Computed values

crystal & symmetry & system & functional & remark & result \\
\hline
Ti2CN & I41/amd & Zn migration by the vacancy mechanism, an ordered alloy, on Ti's site, paired with a vacancy of Ti & DFT-r2SCAN & this method missed its lab check & activation energy of diffusion at a fixed vacancy concentration 3.92 eV \\
perovskite SrHfO$_{3}$ with 1 Hf replaced by Zn and 2 Sr by La in a supercell of 8 formula units & - & lowest-energy configuration found, zero stress, space group P1, pseudocubic axes a ≤ b ≤ c, single-domain response at 0 K and constant strain & DFT (LDA) & not checked against measurements & a-axis large-signal dielectric constant κ for a ±1 MV/cm field swing 28.3; dielectric polarisation induced along a by a 1 MV cm⁻¹ field in the lower-permittivity sense 2.41 μC cm⁻²; ESD at 1 MV/cm along a (stiffer bias polarity) 1.20 J/cm³; field-induced polarization along a at 1 MV/cm (softer sense) 2.42 μC cm⁻²; a-axis stored energy density U at 1 MV/cm for the softer polarity 1.21 J/cm³ \\
regular Si–O bond near the interface between amorphous SiO$_{2}$ and amorphous Y$_{2}$O$_{3}$ on top of it & - & 0.7 Å into the amorphous SiO2 from interface 1, total charge 0, reaction: Si-O + H2 → Si-H + H-O & DFT-HSE06 & one path at one site in one model; may include a change elsewhere in the stack; not checked against measurements & initial-state energy relative to the isolated neutral site and gas-phase H$_{2}$ 0.43 eV; transition-state energy relative to the isolated neutral site and gas-phase H$_{2}$ 1.78 eV; E$_{FS}$ − E(site⁰) − E(H$_{2}$, gas) 0.27 eV \\
bilayer of GaSe-type Ga2SeTe (Te-Ga-Ga-Se from the bottom) on GaSe-type Ga2SeTe (Se-Ga-Ga-Te from the bottom) with its upper layer shifted 5/12 of the cell's long diagonal from AbbA AccA stacking & - & sites lettered from the bottom, anions in capitals, AbbA BaaB is at 1/3 & r2SCAN+rVV10 & not checked against measurements & relative stacking energy (reference: AbbA BaaB) 9.87 meV per unit cell; interlayer gap Δz between the interfacial atomic planes 3.662 angstrom \\
amorphous In-Ga-Zn-O (In:Ga:Zn = 10:1:1) & - & In atom (bonded to 5 O; 2.72 Å from the defect) at an O vacancy holding two H (charge +2; as one H on metal and a hydroxyl; the missing O was bonded to 2 In and 1 Ga; nearest metals Ga at 1.8 Å, In at 2.0 Å, In at 2.3 Å, In at 3.2 Å and In at 3.5 Å) & DFT-r2SCAN & such values missed their lab check, which had only other elements; a learned potential made the glass & C_Q (e²qQ/h) of ¹¹⁵In 234 MHz; η (EFG) 0.83 \\
Ga$_{2}$O$_{3}$ (amorphous) & - & Ga atom (bonded to 4 O; 3.12 Å from the defect) at interstitial H (charge -1; as a hydroxyl; nearest metals Ga at 2.5 Å, Ga at 2.6 Å, Ga at 3.1 Å, Ga at 3.1 Å and Ga at 3.2 Å) & HSE06 on r2SCAN geometries & such values missed their lab check; a learned potential made the glass; metals trap two of the electrons; includes a lasting rearrangement of the glass & ⁷¹Ga quadrupolar coupling constant C_Q -20.7 MHz \\
amorphous In-Zn oxide (In:Zn = 5:1) & - & O atom (bonded to 2 In and 1 Zn at 1.85 to 2.15 Å), defect-free, quenched sample 4 & LAK on r2SCAN geometries & such values missed their lab check; a learned potential made the glass & NQCC C_Q for ¹⁷O 3.27 MHz \\
one phosphorus atom on suspended defect-free monolayer 1H-WS$_{2}$ & - & in its as-landed position & HSE06-D3(BJ) on r2SCAN+rVV10 geometries & - & total magnetic moment μ$_{tot}$ (spin contribution) 1 μB; computed Γ–Γ electronic gap with 81 membrane atoms per supercell 1.19 eV \\
single Mg atom adsorbed on Rh(100) & - & - & transition-state theory on RPBE with r2SCAN+rVV10's prefactor & the same calculation in r2SCAN+rVV10 missed its lab check on barriers & rate constant k$_{hop}$(25 °C) per path, easiest direction 23000 s⁻¹; rate constant k$_{hop}$(100 °C) per path, easiest direction 1.1e+06 s⁻¹; rate constant k$_{hop}$(250 °C) per path, easiest direction 8.7e+07 s⁻¹; rate constant k$_{hop}$(400 °C) per path, easiest direction 9.9e+08 s⁻¹ \\
the gas-phase dissociative ionization e⁻ + Fe(CO)3(PF3) → Fe(CO)2(PF3) + CO⁺ + 2 e⁻ & - & - & B2GP-PLYP-D3(BJ)//ωB97X-D3(BJ) & not checked against measurements; the double hybrid and the other functionals disagree; a ground state's spin is unsure; spin-contaminated & thermochemical threshold at 0 K 16.68 eV \\
the reaction PH* → H* + P* on Si-terminated Mo5Si3(110) & - & - & r2SCAN+rVV10//rev-vdW-DF2 & the same calculation in rev-vdW-DF2 missed its lab check; the barrier may be too low, as DFT didn't follow the whole path & activation energy (E$_{a}$) relative to the adsorbed reactant state 0.20 eV \\
monoclinic InGaZnO$_{4}$ (indium gallium zinc oxide) & P2/m, no. 10 & O–Al complex ($\mathrm{O_{i}}$–$\mathrm{Al_{Ga}}$), ordered cations, spin moment of 0 μB in the +2 charge state and 1 μB in the +1 charge state & HISS & one vibration describes it poorly; from an extrapolated curve; such values missed their lab check & Huang-Rhys parameter for charge state +2, from the relaxed geometry of charge state +1 63; Huang-Rhys parameter for charge state +1, from the relaxed geometry of charge state +2 150 \\
V_O–N complex near the m-HfO$_{2}$(001)/a-SiO$_{2}$ interface & - & 5.9 Å from interface 1, on the monoclinic HfO$_{2}$ side & DFT-HSE06 & one site in one model & net spin polarization N↑ − N↓ in charge state +3 2 μB; closest-neighbor bond length of the N atom, to O, charge state +3 1.245 angstrom; q$_{IAO}$(N), charge state +3 -0.10 e; largest Hirshfeld atomic magnetic moment, on N, in charge state +3 1.06 μB \\
amorphous Ga-Zn oxide (Ga:Zn = 5:1) & - & O atom (bonded to 2 Ga and 1 Zn; 3.58 Å from the defect) at interstitial H (charge +1; as a hydroxyl; nearest metals Ga at 2.3 Å, Ga at 2.8 Å, Ga at 2.9 Å, Zn at 2.9 Å and Ga at 3.1 Å) & DFT-r2SCAN & such values missed their lab check; a learned potential made the glass & NQCC C_Q for ¹⁷O 5.38 MHz; η (EFG) 0.19 \\
amorphous InZnO_x (In/Zn = 1/3) & - & O atom (bonded to 1 In and 3 Zn at 1.94 to 2.16 Å), melt-quench model no. 6, without defects & LAK on r2SCAN geometries & such values missed their lab check; a learned potential made the glass & NQCC C_Q for ¹⁷O -1.53 MHz \\
SiH$_{3}$N(CH$_{3}$)$_{2}$* → N(CH$_{3}$)$_{2}$* + SiH$_{3}$* on Ni-precovered, Si-terminated NiSi$_{2}$(111) (15.6 Ni/nm²) & - & 1.15 nm² surface supercell & harmonic transition-state theory on r2SCAN+rVV10//rev-vdW-DF2 & the same calculation in rev-vdW-DF2 missed its lab check on clean surfaces' barriers; may be too fast, as any rise to the separated fragments isn't counted & log₁₀ of the forward rate constant k$_{f}$ (s⁻¹) at 200 °C 0.8; log₁₀ of the forward rate constant k$_{f}$ (s⁻¹) at 300 °C 3.0; log₁₀ of the forward rate constant k$_{f}$ (s⁻¹) at 400 °C 4.5; log10 γ at 300 °C, γ = reaction probability per gas-surface collision 0.0 \\
a single Os adatom on monolayer 1T-ZrS2 & - & - & r2SCAN+rVV10 & - & nearest-neighbor S distance at the lowest-energy site 2.29 angstrom; height h at the preferred adsorption site, above the top atom of the clean surface 0.56 angstrom; Bader charge at the lowest-energy site 0.15 e; magnitude of the adatom's Hirshfeld magnetic moment (spin only) at the lowest-energy site 1.35 μB \\
hydrogenated amorphous silicon, with 10% H (modelled as H12Si108) & - & reaction Si-H + HBr → Si-Br + H2 of one molecule with one Si-H bond, at one 1.5 Å bond picked as typical, with the attacked Si bonded to H at 1.50, Si at 2.38, Si at 2.39 and Si at 2.41 Å, and the leaving H to 1 Si & PBE0-D3(BJ) on r2SCAN+rVV10 geometries & the same calculation in r2SCAN+rVV10 missed its lab check on reaction energies; a learned potential made the glass; some cells of the glass have a lower form & E$_{products}$ − E$_{reactants}$ (free molecule and empty glass as reactants, byproduct removed to the gas phase) -0.21 eV \\
complexation of [Sc(H$_{2}$O)$_{7}$]³⁺ by C$_{10}$H$_{12}$N$_{2}$O$_{8}$⁴⁻ in aqueous solution, forming [Sc(C$_{10}$H$_{12}$N$_{2}$O$_{8}$)(H$_{2}$O)]⁻ and releasing 6 H$_{2}$O & - & ligand, in any protonation state: ethylenediaminetetraacetate & ωB97M-V/SMD//B3LYP-D4 with no outer waters & this method missed its lab check; the method's mean absolute error on like measurements is 9.3 log units & common logarithm of the equilibrium binding constant at 25 °C 62.6; standard molar Gibbs energy of reaction at 25 °C -357.5 kJ mol⁻¹ \\
V2N & P-31m & Li migration by the interstitial mechanism & optB86b-vdW on r2SCAN geometries & not checked against measurements & migration barrier in all three dimensions 1.09 eV; solution energy at the highest saddle point, relative to bulk Li 4.72 eV \\
V_Si near the interface of SiO$_{2}$ on the 4H polytype of SiC, (1$\bar{1}$00) face & - & 1.1 Å into the 4H-SiC from interface 2, at a site bonded to 3 C + 1 O, Fermi level at the VBM of 4H-SiC, against Si & DFT-r2SCAN & one site in one model; includes a wider rearrangement of the stack; its rebonding leaves an atom further out short of a bond; not converged with the cell's size; not checked against measurements & formation energy (q = -3) 13.74 eV; formation energy (q = -4) 17.24 eV \\
2H-stacked WS$_{2}$ (P63/mmc) in which antimony substitutes for 1% of the sulfur atoms (impurity density 3.7×10²⁰ cm⁻³) & - & layered bulk, periodic dopants (q = 0), undoped r2SCAN+rVV10 cell, w/o SOC & LAK on r2SCAN+rVV10 geometries & not checked against measurements & undoped-host energy of the conduction valley 0.25 of the way from K toward H, measured from the CBM 0.163 eV; change upon doping in the energy offset from the CBM of the conduction valley at fractional position 0.25 on the path from K to H 0.020 eV \\
single Os adatom on unpassivated Ti-terminated TiN(111) & - & - & rev-vdW-DF2 & the same calculation in r2SCAN+rVV10 missed its lab check on barriers; the program warned about an electronic state & ΔE$_{hop}$, easy direction 0.322 eV \\
Si3N4 on the polar faces of Al0.25Ga0.75N & - & N atom (bonded to 2 Si at 1.66 to 1.71 Å with an angle of 151°; 2.8 Å from the defect's centre; 1.4 Å into the amorphous Si3N4 from the interface at the N face (000-1) of Al0.25Ga0.75N) at an N dangling bond (backed by two Ga and one Al) (charge -1; 0.7 Å into the Al0.25Ga0.75N from the interface at the N face (000-1) of Al0.25Ga0.75N) in a stack & DFT-HSE06 & one small model of the interface; the defect has rebonded away from its first site & ground-state intrinsic atomic orbital (IAO) charge on the nitrogen atom -1.18 e \\
wurtzite-phase ZnO (10$\bar{1}$0) surface without adsorbates & - & etch step *OH + *OH → *O + H2O(g) (H2O forming from OH and a neighbouring OH; once the site has reacted with 2 HF), 1.34 nm² supercell & HSE06-D3(BJ)//r2SCAN+rVV10 & not checked against measurements; a better way to the gas may need less; a higher saddle may lie on the way; includes a rearrangement after desorption; the initial surface may have a lower form & effective barrier (largest energy rise from an earlier to a later state along the pathway, including desorption) 2.23 eV \\
the transition state of the gas-phase protolysis B(CH3)(OCH3)2 + CH3OH → B(OCH3)3 + CH4 & - & singlet path & ωB97X-D3(BJ) & - & bond-breaking B···C distance 1.86 angstrom; Mayer bond order (MBO) of the B–C bond being broken 0.72; bond-breaking H···O distance 1.18 angstrom; Mayer bond order (MBO) of the H–O bond being broken 0.45; length of the developing boron–oxygen bond 1.58 angstrom; Mayer bond order of the developing boron–oxygen bond 0.69 \\
bare, distorted (100) surface of cubic TaN & - & C atom (bonded to 3 H and C; one of 2 alike) of intact adsorbed Ru(EtCp)2, at a coverage of 0.65/nm² & r2SCAN+rVV10 & the thin slab distorts; the surface is metastable, as it has a lower form; a lower magnetic state wasn't used; partly dissociated, with a bond stretched by over 18%; a bond of the surface opens & r(C-H) 1.09 angstrom; r(C-C) 1.53 angstrom; vertical position with respect to the top non-H surface atom prior to adsorption 4.4 angstrom \\
elementary step MoOF$_{4}$* → MoF$_{4}$* + O* on O-covered Mo(110) with 10.7 preadsorbed O atoms per nm² & - & 1.12 nm² surface supercell & optB88-vdW//rev-vdW-DF2 & the same calculation in rev-vdW-DF2 missed its lab check on clean surfaces' barriers; the layer rearranges into a higher form than its reference, and a lower one may exist; an adsorbed state may be short-lived; the layer has a lower arrangement that the search missed & activation energy (E$_{a}$) relative to the adsorbed reactant state 0.81 eV \\
precursor complex for gas-phase protolysis, Ti(CH$_{3}$CH(CH$_{3}$)O)4 + N$_{2}$H$_{4}$ → Ti(CH$_{3}$CH(CH$_{3}$)O)3(NH$_{2}$NH) + CH$_{3}$CH(CH$_{3}$)OH & - & S = 0 & r2SCAN-D4//ωB97X-D3(BJ) & not checked against measurements & ΔH_298 with respect to the isolated reactants -58.7 kJ mol⁻¹ \\
clean Ge(001)-(2×1) apart from the reaction site & - & reaction H* + Br* → HBr(g) (recombinative desorption) at the two atoms of one dimer (Ge-H and Sn-Br), surface cell area 2.56 nm² & HSE06-D3(BJ)//r2SCAN+rVV10 & not checked against measurements; other bonds change too & reaction energy including product desorption 1.98 eV \\
amorphous GaZnO_x (Ga/Zn = 1/2) & - & Ga atom (bonded to 4 O; 3.43 Å from the defect) at interstitial H (charge -1; as a hydroxyl; nearest metals Zn at 2.4 Å, Zn at 2.4 Å, Ga at 2.5 Å, Zn at 2.9 Å and Zn at 3.1 Å) & DFT-r2SCAN & not checked against measurements; a learned potential made the glass; metals trap two of the electrons, and in HSE06 such forms are almost never as stable as charge +1; includes a lasting rearrangement of the glass; without the cell's charged background, about 0.2 eV higher per unit of positive charge; with the core hole its sign may differ & initial-state contribution to the Ga 1s binding energy shift from the average over Ga atoms in the defect-free film -0.09 eV; ΔE$_{B}$(Ga 1s, initial state) with respect to the same site in the defect-free cell 0.00 eV \\
OH-terminated α-cristobalite SiO$_{2}$(101) bearing 4.9 single Si–OH groups per square nanometer & - & adsorbed product of the step O-H* + NiCp2 → O-Ni(C5H5)* + CpH, at a coverage of 0.61/nm² & r2SCAN on r2SCAN+rVV10 geometries & the product may have lower forms & vacuum-level shift upon adsorption (vs. the adsorbate-free surface) -0.48 eV \\